[PBEsol] La4Rh4InGa [C2/m] (remark: doubtful: the cell and its end members may not have kept one structure): mixing enthalpy with respect to Cmce La2Rh2Ga and Cmce La2Rh2In = -0.214 meV atom⁻¹